| Crystal | Space group | Theory | Remark | net spin moment [μ_B/atom] |
|---|---|---|---|---|
| BCNb$_{2}$ | Cmcm, no. 63 | DFT (r2SCAN) | - | 0.00 |
| AlLaPt | P6$_{3}$/mmc, no. 194 | DFT (r2SCAN) | - | 0.00 |
| Br$_{5}$Hg$_{3}$I | P31m, no. 157 | r2SCAN+rVV10 | - | 0.00 |
| Zn2BeO3 | Cc | DFT-PBE | - | 0.00 |
| CsFeNaO$_{3}$ | Cmcm, no. 63 | r2SCAN+U | - | 0.00 |
| BiPt$_{3}$Sb$_{2}$Y$_{3}$ | I-4m2, no. 119 | DFT-PBE | - | 0.00 |
| As$_{2}$Ca$_{5}$F$_{10}$Mn$_{3}$ | Cm, no. 8 | r2SCAN+U | the magnetic order is undecided | 0.25 |
| Hf(AsO4)Cl | P4/nmm | DFT (r2SCAN) | - | 0.00 |
| As$_{2}$FO$_{10}$Ta$_{3}$ | R3, no. 146 | r2SCAN+rVV10 | - | 0.00 |
| cesium hexafluoroantimonate | R3m, no. 160 | DFT-PBE | - | 0.00 |
| FeO$_{6}$OsSr$_{2}$ | P-1, no. 2 | DFT (r2SCAN) | - | 0.00 |
| Mn6VO8 | P-42m | r2SCAN+U | - | 0.07 |